Simulation summary

crystal	system	functional	remark	result
Cu atom dissolved interstitially in amorphous Zn2SiO4	+1 charge state, Fermi level at the middle of the gap, averaged over supercells using the most stable site in each	HSE06 on r²SCAN geometries	not checked against measurements; a learned potential made the glass	solution energy referenced to the isolated Cu atom -3.01 eV
amorphous Si40O40N18C10H14 cell representing SiOCN with 11 at.% H	one H2O molecule, lowest-energy site in one cell, centered 1.89 Å from the nearest atom of the pristine glass, shortest contact O–H 1.82 Å	rev-vdW-DF2 on r²SCAN+rVV10 geometries	not checked against measurements; the glass is a bond-switching model; for the intact gas, which may also react with the glass	insertion energy (from the gas phase, negative when bound) -0.60 eV